DFT results

| formula | space group | experiment | theory | theoretical minimum direct energy gap [eV] |
|---|---|---|---|---|
| KNaSiF6 | P312 | - | r2SCAN | 7.95 |
| baddeleyite TiO$_{2}$ | - | TiO2 (anatase, I41/amd): smallest direct gap = 3.5 eV | HSE06 | 3.86 |